We ran r2SCAN meta-GGA on TiO$_{2}$ (titanium dioxide) (P3$_{2}$21) (same cell size and shape as SnO$_{2}$) (remark: doubtful) and found that its orientationally averaged effective hole mass (harmonic average) is 2.148 mₑ. In experiments on unstrained TiO2 (anatase, I41/amd), the hole mass is 0.8 m_e (298 K).
We ran DFT (PBEsol) on LaY2LuO6 (Pm) (+4.5% shear strain between [001] and [010]) and found that its orientationally averaged effective hole mass (harmonic average) is 1.074 mₑ, its strain energy is 4.487 meV per atom and its shear stress σ$_{s}$ is 2.324 GPa.
When Ga2B3P5 (Imm2) (+2.4% uniaxial strain along [001]) is calculated with r2SCAN meta-GGA, the orientationally averaged effective hole mass (harmonic average) is 0.300 mₑ.
We ran PW91 on Au$_{2}$BiAsO$_{8}$ (C2) (uniaxial strain ∥ [100]: +2%) (remark: doubtful) and found that its orientationally averaged effective hole mass (harmonic average) is 4.481 mₑ.
We ran DFT (PBE) on Ca3BiPO8 (R3m) (remark: doubtful) and found that its orientationally averaged effective hole mass (harmonic average) is 4.211 mₑ.
We ran rev-vdW-DF2 on Ge$_{2}$O$_{3}$H$_{2}$ (R-3) and found that its orientationally averaged effective hole mass (harmonic average) is 2.672 mₑ.
When HfSi$_{7}$C$_{8}$ (Pm) is calculated with TPSS, the orientationally averaged effective hole mass (harmonic average) is 1.310 mₑ.
We ran r2SCAN meta-GGA on SrAl$_{2}$HfO$_{6}$ (Imm2) (ε$_{biax}$ = +1.6% in the (001) plane) and found that its orientationally averaged effective hole mass (harmonic average) is 1.270 mₑ.
When paraelectric cesium dihydrogen phosphate is calculated with DFT (PBEsol) (remark: doubtful), the orientationally averaged effective hole mass (harmonic average) is 5.396 mₑ.
We ran r2SCAN meta-GGA on W$_{4}$S$_{7}$Se (P3m1) and found that its orientationally averaged effective hole mass (harmonic average) is 0.849 mₑ.
We ran r2SCAN meta-GGA on LaLuAl$_{2}$O$_{6}$ (P-3m1) (external pressure of 6 GPa) and found that its orientationally averaged effective hole mass (harmonic average) is 2.079 mₑ.
We ran DFT-LDA on KNaH4N2 (Pm) (at 4.5 GPa) (remark: doubtful: the cell isn't fully relaxed) and found that its orientationally averaged effective hole mass (harmonic average) is 1.074 mₑ.
We ran DFT (PBE) on Mg$_{3}$Zn$_{4}$S$_{2}$Se$_{5}$ (R3m) (+2.25% shear, axes [1-100] and [0001]) and found that its orientationally averaged effective hole mass (harmonic average) is 0.393 mₑ, its strain energy is 0.713 meV per atom and its shear stress σ$_{s}$ is 0.429 GPa.
We ran DFT (PBEsol) on Ce$_{2}$SrPbO$_{6}$ (R3) ((11-20) in-plane biaxial strain of -3%, no out-of-plane cell relaxation) and found that its orientationally averaged effective hole mass (harmonic average) is 2.781 mₑ, its strain energy is 22.75 meV per atom and its half-trace of the in-plane stress tensor (compression negative) is -7.521 GPa.
When CaBaTi$_{2}$O$_{6}$ (P4/mmm) is calculated with r2SCAN meta-GGA (remark: doubtful), the orientationally averaged effective hole mass (harmonic average) is 1.194 mₑ.
We ran DFT (PBEsol) on Ta2O5 (Pmmn) and found that its orientationally averaged effective hole mass (harmonic average) is 2.172 mₑ.